{"formula": "VW4Ge3Si7", "sg": "Cm", "case": "neutral missing tungsten atom (site 3 of 4), 30-atom supercell", "xc": "MS2", "remark": "doubtful: the average over energy may be far from the value at the Fermi level itself, and can even change the other way", "mean density of states in a window of roughly ±0.4 eV centred on EF [states/eV per atom]": 0.272}